Simulation summary

When a neutral selenium vacancy (site 1 of 3) in a sheet of HfSSe (27-atom cell) is calculated with SCAN, the work function is 4.90 eV.

We ran optB88-vdW on Mg2In3AlO8 in R-3m, no. 166 and found that its directionally averaged hole effective mass (harmonic mean) is 1.351 m0.

When a freestanding sheet of In3GaSe3S in Pm, no. 6 (1 layer) is calculated with HSE06@PBE, the electron affinity χ is 4.11 eV.

We ran GGA-PBEsol on the (11-20) surface of Zn2SeTe in P3m1 (8.3 Å film) and found that its calculated Eg is 1.93 eV. In experiments on bulk ZnSe0.5Te0.5 (alloy, F-43m), the band gap is 2.3 eV.

When a freestanding sheet of BiSbSe2Te in R3m, no. 160 (1 layer) is calculated with GGA-PBEsol, the ionisation energy is 5.45 eV.

When a neutral S vacancy (site 8 of 8) in NbW2MoS8 in P3m1 (36-atom cell, from the pure elements) is calculated with PET-OMat-S (machine-learned potential) (remark: doubtful: it includes the strain energy of another functional's geometry), the energy of formation is 2.78 eV.

We ran GGA-PBEsol on MnFeTe2 in P-3m1, no. 164 and found that its elastic stiffness constant C12 is 54.47 GPa, its elastic stiffness constant C13 is 48.36 GPa, its elastic stiffness constant C33 is 124.8 GPa and its elastic stiffness constant C44 is 54.70 GPa.

When PdNiGe in Pmn21, no. 31 is calculated with r²SCAN, the density of states within about 0.4 eV of the Fermi energy is 0.361 states/eV per atom.